Computed values

1. Mg2MoWSe8 [P2]: DFT-r2SCAN formation enthalpy -0.55 eV/atom
2. Ni2InGa2 [#164]: DFT-HSE06 (remark: doubtful: it includes the strain energy of another functional's geometry) formation enthalpy -0.34 eV/atom
3. PtCuAl [#216]: optB88-vdW (remark: doubtful: it includes the strain energy of another functional's geometry) formation enthalpy -0.47 eV/atom
4. Ta8PdPt [#2]: rev-vdW-DF2 (remark: doubtful: it includes the strain energy of another functional's geometry) formation enthalpy -0.20 eV/atom
5. SrZnGa2 [#63]: DFT-PBEsol formation enthalpy -0.35 eV/atom
6. Mg5RhIn2 [#38]: SCAN+rVV10 (remark: doubtful: it includes the strain energy of another functional's geometry) formation enthalpy -0.28 eV/atom
7. BaSrPtZn [#160]: DFT-PBEsol formation enthalpy -0.55 eV/atom
8. MgScRhPt [#216]: PET-MAD-S 1.6 (machine-learned potential) formation enthalpy -1.02 eV/atom
9. SrTa2O6 [C2/m]: r2SCAN+rVV10 formation enthalpy -3.27 eV/atom
10. Sc4IrCu2Zn [R-3m]: DFT-PBEsol formation enthalpy -0.51 eV/atom
11. Hg8SeTe7 [P-42m]: DFT-HSE06 (remark: doubtful: it includes the strain energy of another functional's geometry) formation enthalpy -0.27 eV/atom
12. iron tetranitride (FeN4) [#2]: DFT-r2SCAN (remark: doubtful) formation enthalpy 0.51 eV/atom